Computed values

Crystal  Space group  Case  Functional  Remark  Mean electron effective mass [electron masses]  expt.
Rb₃VSe₄  I4̄2m  -  PBE  -  1.70  -
K2NiF4-type C2S  I4/mmm  (110) in-plane biaxial strain of -1%  LDA  -  0.60  -
titania(B)  C2/m  (010) in-plane biaxial strain of +2.4%  optB88-vdW  -  1.95  unstrained TiO2 (anatase, I41/amd): electron mass = 1 m_e (single crystal)
KBiHf₂O₆  C2/m  -  r²SCAN+D3(BJ)  -  1.43  -
Al₈As₇Sb  Pm  -  PBEsol  doubtful  0.15  -
InGaAlP₃  P3m1  -  PBEsol  -  0.13  -
demicheleite-(Br) (bismuth sulfide bromide)  -  -  revPBE+D3(BJ)  -  0.39  -
SrBaHf₂O₆  P4/mmm  -  PBEsol+U  -  0.48  -
Ga3ScO6  R3  on the lattice of Ga3AlO6  PW91  -  0.34  -
Rb₂CsScF₆  I4/m  (110) in-plane biaxial strain of +1.2%  r²SCAN  -  0.52  -
Li3PS2Se2  Fmm2  -1.5% uniaxial strain along [001]  PBE  -  0.63  -
stannous oxide (SnO)  Pmn2₁  -1% uniaxial deformation along [001]  revPBE+D3(BJ)  doubtful: it relaxed to a cell whose proportions differ from the given one's by over 8%  0.27  -
MoSTe  -  freestanding sheet, uniaxially strained by +2% along a shortest lattice vector  PBEsol  -  0.67  -
Sn₄S₇Se  R3m  (0001) in-plane biaxial strain of +1.2%  PBEsol  -  0.40  -
In₈TeSeS₆  Cm  -1.5% biaxial strain in (010), no Poisson relaxation  PBE  doubtful: the result may have an error that comes from the set-up or the analysis  0.34  -
Y₂ScInN₄  I4̄m2  (001) in-plane biaxial strain of +1.5%  PBE  -  0.34  -